First-principles data

| Crystal | Symmetry | System | Theory | Result | observed |
|---|---|---|---|---|---|
| Zr2TiC3 | I4/mmm | - | WC | density of states within about 0.2 eV of the Fermi level 0.143 states/eV per atom | - |
| rocksalt potassium fluoride | - | - | optB88-vdW | mean electron effective mass 0.55 m_e | - |
| 2H-carborundum | P6₃mc | uniaxially strained by -1% along [0001] | GFN1-xTB (tight binding) | theoretical smallest direct gap 4.296 eV | unstrained SiC (3C, F-43m): smallest direct gap 5.8 eV (X5v-X1c critical point transition, assigned with band calculation, reflectivity) |
| GeTi₃O₈ | P312 | uniaxially strained by -4.5% along [0001] | LDA | mean electron effective mass 1.50 m_e | - |